Simulation summary

Q: What does r2SCAN give for lead diselenide (PbSe<sub>2</sub>) in Pa-3 (-1.2% isotropic strain within the (111) plane)?
A: The energy relative to the unstrained structure is 0.878 meV/atom and the mean biaxial stress (tension positive) is -0.373 GPa.

Q: What does PBEsol give for SnAg<sub>5</sub> in P-62m (+2% (0001) biaxial strain, out-of-plane dimension fixed) (remark: doubtful)?
A: The energy relative to the unstrained structure is 10.05 meV/atom.

Task: estimate the PET-OMat-S (machine-learned potential) result for Sc2AlN3 in P-3m1 (+2.4% biaxial strain in the (0001) plane, other dimensions held).
Answer: energy relative to the unstrained structure 18.82 meV/atom and mean biaxial stress (tension positive) 11.43 GPa

Q: What does MS2 give for ZnTe in F-43m (+2.25% biaxial strain in the (111) plane)?
A: The energy relative to the unstrained structure is 8.694 meV/atom and the mean biaxial stress (tension positive) is 2.224 GPa.

Task: estimate the HSE06 result for LaPdCuZn in R3m (-3.6% biaxial strain in the (11-20) plane) (remark: doubtful).
Answer: energy relative to the unstrained structure 21.87 meV/atom

Q: What does r2SCAN-L give for wurtzite carborundum (+0.8% isotropic strain within the (11-20) plane)?
A: The energy relative to the unstrained structure is 2.117 meV/atom and the mean biaxial stress (tension positive) is 4.396 GPa.

Q: What does r2SCAN give for SnCu<sub>3</sub> in P6<sub>3</sub>/mmc (-1.5% isotropic strain within the (11-20) plane) (remark: doubtful)?
A: The energy relative to the unstrained structure is 3.013 meV/atom.

Task: estimate the PET-OMAD-S (machine-learned potential) result for Au2AgIn2Sn in P-4m2 (-0.75% biaxial strain in the (001) plane).
Answer: energy relative to the unstrained structure 0.368 meV/atom and mean biaxial stress (tension positive) -0.341 GPa